DFT results

With PBEsol, we obtain for V7Ge in Pm-3 a room-temperature resistivity of 95.8 μΩ cm.